hydroxylated monoclinic (-111) HfO2 with surface densities of 2.3 × 10¹⁴ cm⁻² terminal OH, 2.3 × 10¹⁴ cm⁻² bridging OH and 2.3 × 10¹⁴ cm⁻² H2O, N atom (in C8H25N4Sn; bonded to H, 2 C and Sn) of reacted Sn(NMe2)4 (turned into C8H25N4Sn (with H from the slab, on Hf and O)), coverage 0.76 per nm² | r²SCAN ΔSCF on r²SCAN+rVV10 geometries (remark: its lab check passed, but had no case like this; other products may be lower) | EB(N 1s) (adsorbate-free surface E_vac = 0, calibrated to one experimental line): 404.85 eV